First-principles data

Formula & Symmetry & Method & Calculated band gap [eV] & expt. \\
\hline
NiFe2Cl6 & #58 & r2SCAN+U+rVV10 & 2.33 & - \\
NiTe7O15 & #1 & HSE06+D3 & 2.26 & - \\
CsSrSb & #129 & an optimally tuned hybrid with spin-orbit coupling & 2.44 & - \\
SiO2 & I4/m & hybrid DFT (HSE06) & 8.51 & SiO2 (phase not stated): band gap 9.0 eV (indirect) \\
CsVWO6 & #9 & hybrid DFT (HSE06) & 4.14 & - \\
K2V2S5 & C2/c & r2SCAN+rVV10 & 0.00 & - \\
InZrTaN4 & #12 & DFT (r2SCAN) & 0.81 & - \\
BiMg2Se3F & C2/m & r2SCAN+rVV10 & 1.50 & - \\
Ba2Fe3IrAs4 & #72 & DFT (r2SCAN) & 0.00 & - \\
LiBe4BN4 & #166 & hybrid DFT (HSE06) & 3.27 & - \\
SiO & Pmna & hybrid DFT (HSE06) & 2.39 & - \\
TiTcO4 & #119 & r2SCAN+U & 1.14 & - \\
Zn2ScNbN4 & #6 & DFT (r2SCAN) & 1.68 & - \\
CoSnF7 & #20 & r2SCAN+U+rVV10 & 2.17 & - \\
AsF3 & Pna21 & r2SCAN+rVV10 & 5.72 & - \\
K2SrSi4 & #46 & hybrid DFT (HSE06) & 1.73 & - \\
Zr2Ir3Pt3 & P63/mmc & DFT (r2SCAN) & 0.00 & - \\
BiGaZrO5 & #5 & r2SCAN+rVV10 & 2.77 & - \\
Sr2Ca3O5 & Immm & DFT (r2SCAN) & 3.96 & - \\
PdScTe3 & #148 & r2SCAN+rVV10 & 0.00 & - \\
NiPd & #166 & DFT (r2SCAN) & 0.00 & - \\
CsCeCdSe3 & Cmcm & hybrid DFT (HSE06) & 3.11 & band gap 2.4 eV (orthorhombic) \\
Cd8Ru3Nb5O28 & #5 & hybrid DFT (HSE06) & 1.95 & - \\
KPtTl & #216 & hybrid DFT (HSE06) & 0.00 & - \\
La2Fe3Ga14 & I4mm & DFT (r2SCAN) & 0.00 & - \\
Cs6WAs4 & #215 & DFT (r2SCAN) & 0.20 & - \\
Sc4MgSi2 & #72 & DFT (r2SCAN) & 0.00 & - \\
ZnTi3V2N6 & #7 & DFT (r2SCAN) & 0.05 & - \\
SrGa2GeSiO8 & P21/c & DD-RSH-CAM with spin-orbit coupling & 8.05 & - \\
SrTa3O4 & #57 & DFT (r2SCAN) & 0.00 & - \\
CaIn3Ge4 & #156 & DFT (r2SCAN) & 0.00 & - \\
CaBi2O4 & #12 & r2SCAN+rVV10 & 2.13 & - \\